{"compound": "cubic OsSi", "space_group": "#221", "method": "PBEsol + non-self-consistent spin-orbit coupling on rescaled r2SCAN geometries", "remark": "not checked against measurements", "bulk ballistic conductance per area at 300 K (along [001]) [×10¹⁵ S/m²]": 0.355}